DFT results

According to MACE-MPA-0 (machine-learned potential), PdNbTa in P4/nmm has a B0 of 198 GPa.